Computed values

We ran PW91 on a sheet of PdNb2Se5S (remark: doubtful: it includes the strain energy of another functional's geometry) and found that its E_mix (reference: PdNb2S6 and PdNb2Se6 sheets of the same type) is -1.133 meV atom⁻¹.